formula & symmetry & method & result \\
\hline
Zr2PN & P63/mmc & r²SCAN & nearest neighbours (Zr–N) 2.32 Å; nearest neighbours (Zr–P) 2.65 Å \\
BaMgZnAl2 & Imm2, #44 & r²SCAN & nearest neighbours (Zn–Al) 2.68 Å; nearest neighbours (Mg–Zn) 2.75 Å; nearest neighbours (Al–Al) 2.77 Å; nearest neighbours (Ba–Zn) 3.50 Å \\